Compound & Symmetry & Functional & Elastic Debye temperature θ$_D$ [K] \\
\hline
Co$_2$NiPtSi$_8$ & P2/m & GFN1-xTB (tight binding) & 219.8 \\